When an O atom (bonded to 1 In, 1 Ga and 1 Zn; 3.72 Å from the defect) at interstitial H (charge +1; as a hydroxyl; nearest metals Ga at 2.4 Å, Ga at 2.5 Å, Zn at 2.9 Å, In at 3.1 Å and Ga at 3.2 Å) in amorphous In-Ga-Zn-O (In:Ga:Zn = 1:2:1) is calculated with DFT (r2SCAN) (remark: such values missed their lab check; a learned potential made the glass), the C_Q(¹⁷O) is 6.16 MHz and the η (EFG) is 0.58.

We ran DFT (r2SCAN) on an O atom (bonded to 3 Ga; 2.44 Å from the defect) at an O vacancy holding two H (charge +2; as one H on metal and a hydroxyl; the missing O was bonded to 3 Ga; nearest metals Ga at 1.9 Å, Ga at 2.2 Å, Ga at 2.3 Å, In at 3.5 Å and Ga at 3.7 Å) in non-crystalline In-Ga oxide of metal composition In:Ga = 1:5 (remark: such values missed their lab check; a learned potential made the glass) and found that its C_Q(¹⁷O) is 4.66 MHz and its η (EFG) is 0.51.

We ran HSE06 on r2SCAN geometries on an O atom (bonded to 3 Ga; 3.31 Å from the defect) at an O vacancy (charge +2; the missing O was bonded to 2 Ga and 1 Zn; nearest metals Ga at 2.1 Å, Zn at 2.1 Å, Ga at 2.5 Å, Zn at 2.8 Å and Ga at 3.1 Å) in non-crystalline Ga-Zn oxide of metal composition Ga:Zn = 2:1 (remark: such values missed their lab check; a learned potential made the glass; includes a lasting rearrangement of the glass) and found that its C_Q(¹⁷O) is 4.82 MHz.

We ran r2SCAN with semicore states on an O atom (bonded to 3 Ga at 1.86 to 1.96 Å) (the highest in coupling of 3 such) in amorphous Ga-Zn oxide (Ga:Zn = 5:1) (defect-free, quenched sample 8) (remark: such values missed their lab check; a learned potential made the glass) and found that its C_Q(¹⁷O) is 6.70 MHz.

When an O atom (bonded to 4 In; 3.25 Å from the defect) at an O vacancy (charge 0; the missing O was bonded to 3 In; nearest metals In at 1.7 Å, In at 2.0 Å, In at 2.2 Å, In at 3.2 Å and In at 3.3 Å) in non-crystalline In-Ga oxide of metal composition In:Ga = 2:1 is calculated with LAK on r2SCAN geometries (remark: such values missed their lab check; a learned potential made the glass), the C_Q(¹⁷O) is -2.04 MHz.

We ran LAK on r2SCAN geometries on an O atom (bonded to 3 In at 2.06 to 2.15 Å) in amorphous In-Ga oxide (In:Ga = 1:2) (defect-free, quenched sample 5) (remark: such values missed their lab check; a learned potential made the glass) and found that its C_Q(¹⁷O) is 2.86 MHz.

We ran LAK on r2SCAN geometries on an O atom (bonded to 2 In and 1 Zn; 3.35 Å from the defect) at an O vacancy holding one H (charge -1; as H on metal; the missing O was bonded to 1 In, 1 Ga and 2 Zn; nearest metals Ga at 1.5 Å, Zn at 1.9 Å, In at 2.0 Å, Zn at 2.7 Å and Zn at 2.8 Å) in amorphous In-Ga-Zn-O (In:Ga:Zn = 5:1:6) (remark: such values missed their lab check; a learned potential made the glass; it may ionize in a larger cell; metals trap two of the electrons, and in HSE06 such forms are almost never as stable as charge +1) and found that its C_Q(¹⁷O) is 4.05 MHz.

We ran r2SCAN with semicore states on an O atom (bonded to 3 In and 1 Zn at 2.01 to 2.26 Å) in amorphous In-Ga-Zn-O (In:Ga:Zn = 3:2:1) (defect-free, quenched sample 6) (remark: such values missed their lab check; a learned potential made the glass) and found that its C_Q(¹⁷O) is 2.67 MHz.

We ran HSE06 on r2SCAN geometries on an O atom (bonded to 4 Zn; 3.62 Å from the defect) at interstitial H (charge -1; as a hydroxyl; nearest metals Zn at 2.4 Å, Zn at 2.4 Å, Zn at 2.6 Å, Zn at 2.8 Å and In at 2.9 Å) in non-crystalline In-Zn oxide of metal composition In:Zn = 1:5 (remark: such values missed their lab check; a learned potential made the glass; it may ionize in a larger cell; metals trap two of the electrons, and in HSE06 such forms are almost never as stable as charge +1) and found that its C_Q(¹⁷O) is 2.38 MHz.

When an O atom (bonded to 2 In and 1 Ga; 2.78 Å from the defect) at an O vacancy holding two H (charge 0; as two H on metals; the missing O was bonded to 2 In and 2 Ga; nearest metals Ga at 1.8 Å, In at 2.3 Å, Ga at 2.5 Å, In at 2.6 Å and Ga at 3.5 Å) in non-crystalline In-Ga oxide of metal composition In:Ga = 3:1 is calculated with HSE06 on r2SCAN geometries (remark: such values missed their lab check; a learned potential made the glass), the C_Q(¹⁷O) is 5.10 MHz.

We ran HSE06 on r2SCAN geometries on an O atom (bonded to 4 Zn; to 1 Ga and 3 Zn without the defect; 2.68 Å from the defect) at an O vacancy (charge +2; the missing O was bonded to 1 Ga and 2 Zn; nearest metals Zn at 1.7 Å, Ga at 2.6 Å, Zn at 3.1 Å, Zn at 3.2 Å and Ga at 3.3 Å) in amorphous Ga-Zn oxide (Ga:Zn = 1:2) (remark: such values missed their lab check; a learned potential made the glass) and found that its C_Q(¹⁷O) is 4.88 MHz.

We ran HSE06 on r2SCAN geometries on an O atom (bonded to 4 Zn; 3.45 Å from the defect) at interstitial H (charge -1; as a hydroxyl; nearest metals Zn at 2.4 Å, Zn at 2.5 Å, Zn at 2.6 Å, Zn at 2.6 Å and Zn at 2.8 Å) in non-crystalline Ga-Zn oxide of metal composition Ga:Zn = 1:5 (remark: such values missed their lab check; a learned potential made the glass; it may ionize in a larger cell; metals trap two of the electrons, and in HSE06 such forms are almost never as stable as charge +1; includes a lasting rearrangement of the glass) and found that its C_Q(¹⁷O) is -2.71 MHz.

We ran DFT (r2SCAN) on an O atom (bonded to 2 Ga and 1 Zn; 2.12 Å from the defect) at an O vacancy holding one H (charge +1; as H on metal; the missing O was bonded to 2 Ga and 1 Zn; nearest metals Ga at 1.8 Å, Zn at 2.0 Å, Ga at 2.8 Å, Zn at 3.3 Å and Ga at 3.5 Å) in amorphous In-Ga-Zn oxide (In:Ga:Zn = 1:3:2) (remark: such values missed their lab check; a learned potential made the glass; includes a lasting rearrangement of the glass) and found that its C_Q(¹⁷O) is 5.15 MHz and its η (EFG) is 0.26.

We ran HSE06 on r2SCAN geometries on an O atom (bonded to 3 Ga; 2.99 Å from the defect) at an O vacancy holding two H (charge 0; as two H on metals; the missing O was bonded to 3 Ga; nearest metals Ga at 1.8 Å, Ga at 1.9 Å, Ga at 2.0 Å, Ga at 2.8 Å and Ga at 3.2 Å) in amorphous Ga2O3 (remark: such values missed their lab check; a learned potential made the glass) and found that its C_Q(¹⁷O) is 5.73 MHz.

When an O atom (bonded to 2 In, 1 Ga and 1 Zn; 3.35 Å from the defect) at an O vacancy holding two H (charge +2; as one H on metal and a hydroxyl; the missing O was bonded to 3 In and 1 Zn; nearest metals Zn at 1.9 Å, In at 2.1 Å, In at 2.2 Å, Ga at 3.7 Å and In at 3.8 Å) in amorphous In-Ga-Zn-O (In:Ga:Zn = 2:1:2) is calculated with DFT (r2SCAN) (remark: such values missed their lab check; a learned potential made the glass), the C_Q(¹⁷O) is -3.73 MHz and the η (EFG) is 0.52.

We ran DFT (r2SCAN) on an O atom (bonded to 2 In and 1 Ga; 3.28 Å from the defect) at an O vacancy (charge +2; the missing O was bonded to 2 In and 2 Ga; nearest metals Ga at 2.4 Å, In at 2.5 Å, Ga at 2.6 Å, In at 2.9 Å and In at 3.6 Å) in amorphous In-Ga-Zn-O (In:Ga:Zn = 2:3:1) (remark: such values missed their lab check; a learned potential made the glass) and found that its C_Q(¹⁷O) is 5.36 MHz and its η (EFG) is 0.21.

We ran DFT (r2SCAN) on an O atom (bonded to 3 In and 1 Ga; to 2 In, 1 Ga and 1 Zn without the defect; 2.74 Å from the defect) at interstitial H (charge -1; as a hydroxyl; nearest metals Zn at 2.6 Å, In at 2.6 Å, Ga at 2.6 Å, Zn at 2.6 Å and Ga at 2.7 Å) in amorphous In-Ga-Zn-O (In:Ga:Zn = 5:1:3) (remark: such values missed their lab check; a learned potential made the glass; it may ionize in a larger cell; metals trap two of the electrons, and in HSE06 such forms are almost never as stable as charge +1; includes a lasting rearrangement of the glass) and found that its C_Q(¹⁷O) is 4.06 MHz and its η (EFG) is 0.81.

When an O atom (bonded to 3 In and 1 Zn; 2.78 Å from the defect) at an O vacancy (charge 0; the missing O was bonded to 2 In and 2 Zn; nearest metals In at 1.3 Å, Zn at 2.1 Å, In at 2.4 Å, Zn at 3.1 Å and Zn at 3.1 Å) in amorphous In-Ga-Zn-O (In:Ga:Zn = 2:1:3) is calculated with HSE06 on r2SCAN geometries (remark: such values missed their lab check; a learned potential made the glass), the C_Q(¹⁷O) is 2.83 MHz.

We ran HSE06 on r2SCAN geometries on an O atom (bonded to 2 In, 1 Ga and 1 Zn; 2.71 Å from the defect) at interstitial H (charge -1; as a hydroxyl; nearest metals Zn at 2.3 Å, In at 2.4 Å, In at 2.5 Å, In at 3.0 Å and In at 3.2 Å) in amorphous In-Ga-Zn-O (In:Ga:Zn = 3:1:1) (remark: such values missed their lab check; a learned potential made the glass; it may ionize in a larger cell; metals trap two of the electrons, and in HSE06 such forms are almost never as stable as charge +1) and found that its C_Q(¹⁷O) is 1.72 MHz.

When an O atom (bonded to 3 In; 2.72 Å from the defect) at interstitial H (charge +1; as a hydroxyl; nearest metals In at 2.4 Å, In at 2.6 Å, In at 2.7 Å, Ga at 2.8 Å and Ga at 2.8 Å) in amorphous In-Ga-Zn oxide (In:Ga:Zn = 4:1:1) is calculated with DFT (r2SCAN) (remark: such values missed their lab check; a learned potential made the glass; includes a lasting rearrangement of the glass), the C_Q(¹⁷O) is 5.77 MHz and the η (EFG) is 0.12.

We ran LAK on r2SCAN geometries on an O atom (bonded to 2 In and 2 Zn; 3.10 Å from the defect) at an O vacancy with one H 2.8 Å away (charge -1; as H on metal; the missing O was bonded to 2 In and 1 Zn; the metals nearest to the vacant site are In at 1.8 Å, Zn at 1.9 Å, In at 2.5 Å, Zn at 2.7 Å and In at 3.6 Å) in non-crystalline In-Zn oxide of metal composition In:Zn = 5:1 (remark: such values missed their lab check; a learned potential made the glass; it may ionize in a larger cell; metals trap two of the electrons, and in HSE06 such forms are almost never as stable as charge +1) and found that its C_Q(¹⁷O) is -3.39 MHz.

We ran HSE06 on r2SCAN geometries on an O atom (bonded to 1 In and 3 Ga; 3.76 Å from the defect) at an O vacancy with one H 2.6 Å away (charge -1; as H on metal; the missing O was bonded to 1 In and 2 Ga; the metals nearest to the vacant site are Ga at 1.4 Å, In at 1.9 Å, Ga at 2.1 Å, Zn at 3.1 Å and Ga at 3.4 Å) in amorphous In-Ga-Zn-O (In:Ga:Zn = 1:4:1) (remark: such values missed their lab check; a learned potential made the glass; metals trap two of the electrons, and in HSE06 such forms are almost never as stable as charge +1) and found that its C_Q(¹⁷O) is -2.36 MHz.

We ran HSE06 on r2SCAN geometries on an O atom (bonded to 1 Ga and 2 Zn; 2.84 Å from the defect) at an O vacancy (charge 0; the missing O was bonded to 1 Ga and 3 Zn; nearest metals Zn at 1.6 Å, Ga at 1.6 Å, Zn at 1.8 Å, Ga at 3.0 Å and Zn at 3.0 Å) in amorphous Ga-Zn oxide (Ga:Zn = 1:1) (remark: such values missed their lab check; a learned potential made the glass) and found that its C_Q(¹⁷O) is 5.15 MHz.

We ran HSE06 on r2SCAN geometries on an O atom (bonded to 4 In; 2.52 Å from the defect) at interstitial H (charge -1; as H on metal; nearest metals In at 1.8 Å, Ga at 2.3 Å, In at 2.9 Å, In at 2.9 Å and In at 3.7 Å) in amorphous In-Ga-Zn-O (In:Ga:Zn = 10:1:1) (remark: such values missed their lab check; a learned potential made the glass; usually not the lowest form at this charge; the sign means little, as η is near 1) and found that its C_Q(¹⁷O) is -3.75 MHz.

We ran HSE06 on r2SCAN geometries on an O atom (bonded to 3 In and 1 Zn; 3.05 Å from the defect) at an O vacancy (charge 0; the missing O was bonded to 2 In and 2 Zn; nearest metals Zn at 1.7 Å, In at 1.8 Å, In at 2.1 Å, Zn at 2.3 Å and Zn at 3.0 Å) in non-crystalline In-Zn oxide of metal composition In:Zn = 1:1 (remark: such values missed their lab check; a learned potential made the glass) and found that its C_Q(¹⁷O) is -3.37 MHz.

We ran HSE06 on r2SCAN geometries on an O atom (bonded to 1 In, 1 Ga and 2 Zn; 3.80 Å from the defect) at an O vacancy (charge +2; the missing O was bonded to 2 In and 1 Ga; nearest metals Ga at 2.3 Å, In at 2.5 Å, Zn at 2.6 Å, In at 2.9 Å and Zn at 3.2 Å) in amorphous InGaZnO4 (cooled at 3 K/ps) (remark: such values missed their lab check; a learned potential made the glass; includes a lasting rearrangement of the glass) and found that its C_Q(¹⁷O) is -3.33 MHz.

We ran LAK on r2SCAN geometries on an O atom (bonded to 2 In and 1 Zn; to 2 In and 2 Zn without the defect; 3.45 Å from the defect) at two interstitial H from a split H2 (charge 0; as one H on metal and a hydroxyl; the metals nearest to either H are Zn at 1.7 Å, In at 2.1 Å, In at 2.6 Å, In at 2.8 Å and In at 2.9 Å) in non-crystalline In-Zn oxide of metal composition In:Zn = 2:1 (remark: such values missed their lab check; a learned potential made the glass) and found that its C_Q(¹⁷O) is 3.64 MHz.

We ran DFT (r2SCAN) on an O atom (bonded to 2 In and 1 Ga; 3.74 Å from the defect) at an O vacancy holding one H (charge -1; as H on metal; the missing O was bonded to 2 In and 1 Ga; nearest metals Ga at 1.5 Å, In at 1.8 Å, In at 2.3 Å, Ga at 3.0 Å and Ga at 3.3 Å) in non-crystalline In-Ga oxide of metal composition In:Ga = 1:1 (remark: such values missed their lab check; a learned potential made the glass; it may ionize in a larger cell; metals trap two of the electrons, and in HSE06 such forms are almost never as stable as charge +1) and found that its C_Q(¹⁷O) is 5.87 MHz and its η (EFG) is 0.41.

When an O atom (bonded to 1 Ga and 3 Zn; 3.27 Å from the defect) at an O vacancy (charge 0; the missing O was bonded to 1 Ga and 2 Zn; nearest metals Zn at 1.3 Å, Ga at 1.6 Å, Ga at 2.8 Å, Zn at 2.9 Å and Zn at 3.4 Å) in amorphous In-Ga-Zn oxide (In:Ga:Zn = 1:3:6) is calculated with LAK on r2SCAN geometries (remark: such values missed their lab check; a learned potential made the glass), the C_Q(¹⁷O) is 4.54 MHz.